Simulation summary

compound	system	theory	remark	segregation energy at the most stable site, relative to an interstitial site in bulk CuAl₂ (negative = favourable) [eV]
interstitial F at the metastable form of the Σ5 (310)[001] symmetric tilt grain boundary in θ-CuAl2	one solute atom per 0.91 nm²	GGA-PBEsol	not checked against measurements	-0.68